* V2Sn2S3Se5 (Cm), sheet, 1 layer: rVV10 formation energy per atom -0.44 eV per atom
* Au₂Ag₄InSn₃ (Amm2): r2SCAN crystal density 10.16 g cm⁻³, average nearest-neighbor distance ⟨d_NN⟩ 2.888 angstrom, cell length a 4.690 angstrom, unit cell dimension b 4.679 angstrom, c-axis lattice parameter 19.31 angstrom, mean In–neighbor distance (10 nearest neighbors) 3.243 angstrom
* SiP (R3m), sheet, 2 layers: HLE17 ionization potential 6.94 eV
* NiFe (P6₃/mmc), copper at the nickel position (Cu(Ni)), 1 out of 18: r2SCAN electronic density of states near the Fermi level (within about 0.4 eV) 0.910 states/eV per atom, spin polarization P close to the Fermi level -67.12 %, total magnetization of the cell 62.44 μB, maximum local spin moment 2.891 μB
* RuAl₃ (P4₂/mnm), (100)-oriented surface, 9.7 Å thick: LDA (remark: doubtful: it includes the strain energy of another functional's geometry) surface energy per unit area 2.39 J m-2
* Mo₃Al₈ (C2/m), tin at the aluminum position (Sn(Al)) (site 2 of 4), 1 out of 24: SG4 electronic density of states near the Fermi level (within about 0.4 eV) 0.231 states/eV per atom
* MnRu₄FeGa₂ (P4/mmm), silicon at the gallium position (Si(Ga)) (site 1 of 2), 1 out of 8: PBEsol (remark: doubtful: the average over energy may be far from the value at the Fermi level itself, and can even change the other way) spin polarization P close to the Fermi level 44.33 %
* Sr₃CaSn₄O₁₂ (Pm), neutral oxygen vacancy (V(O)) (site 3 of 8), 40-site supercell: r2SCAN max. displacement of host atoms 0.133 angstrom
* Si3GeO8 (P-4): RS-DDH median of the energy distribution of optical transitions 17.50 eV
* KMnCl₃ (P1̄): PBEsol maximum local spin moment 4.145 μB; vs lab value: KMnCl3 (orthorhombic, Pnma): ordered moment = 3.78 μB (for Mn, 1.4 K)
* InAl2NP2 (Imm2), (100) surface, 9.4 Å film: HSE06 average nearest-neighbor distance ⟨d_NN⟩ 2.060 angstrom, z_max − z_min of the slab's atomic positions 8.090 angstrom, minimum distance between any two atoms 1.777 angstrom
* HPbOI (Pnma), (010)-oriented surface, 10.4 Å thick: r2SCAN+rVV10 (remark: doubtful: it includes the strain energy of another functional's geometry) surface energy per unit area 0.39 J m-2
* WSn₃S₄Se₄ (R3m), neutral tin vacancy (V(Sn)), 48-site supercell: PBEsol electronic density of states near the Fermi level (within about 0.4 eV) 0.354 states/eV per atom
* GaAl₄AsSb₄ (R3m), silicon at the antimony position (Si(Sb)) (site 3 of 4), 1 out of 28: OFR2 (remark: doubtful: it includes the strain energy of another functional's geometry) substitution energy E_sub 1.08 eV
* V₂WMo₂ (R3̄m), (101̄1)-oriented surface, 3.6 Å thick: r2SCAN+rVV10 electronic density of states near the Fermi level (within about 0.2 eV) 1.432 states/eV per atom
* elpasolite Rb₂NaCuF₆: PBEsol V/N 14.8 Å³ per atom
* Sc₂Ag₂SnS₆ (C2/m), (010)-oriented surface, 16.7 Å thick: r2SCAN+rVV10 ionization potential 5.27 eV
* Pt₂CuAl (I4/mmm), neutral platinum vacancy (V(Pt)), 32-site supercell: r2SCAN-L electronic density of states near the Fermi level (within about 0.4 eV) 0.261 states/eV per atom
* SrGaBi (Pnma): vdW-DF3-opt1 (remark: doubtful: it includes the strain energy of another functional's geometry) formation energy per atom -0.60 eV per atom
* CrAuSe4 (P2/m), neutral Au vacancy, 24-atom cell, from the pure elements: PBEsol E_form 1.38 eV
* Ga8AlInAs2P8 (C2): PBE0 (remark: doubtful: it includes the strain energy of another functional's geometry) excess enthalpy over a mechanical mixture of Imm2 Ga₄AlAsP₄ and Imm2 Ga₄InAsP₄ -0.661 meV atom⁻¹
* PbPdF₄ (I4/mcm), neutral interstitial palladium (Pdᵢ), 24-site supercell: r2SCAN (remark: doubtful) computed widest DOS gap near the Fermi level E_F 0.798 eV
* ScNi₂Al₂ (P4/nmm), (100)-oriented surface, 7.6 Å thick: r2SCAN average nearest-neighbor distance ⟨d_NN⟩ 2.414 angstrom, z_max − z_min of the slab's atomic positions 6.074 angstrom, minimum distance between any two atoms 2.302 angstrom
* BaPbTi2O6 (Amm2), neutral O vacancy (site 4 of 4), 30-atom cell, from the pure elements: r2SCAN E_form 5.59 eV